Within HSE, ordered FrMnBr$_{0.5}$Cl$_{2.5}$ [Amm2] (remark: not the ground state) is found to have a mean distance from Br to its 2 nearest neighbours of 2.719 Å. Within r²SCAN, ordered PtI$_{1.25}$Br$_{0.75}$ [P1] is found to have a mean distance from Br to its 2 nearest neighbours of 2.470 Å.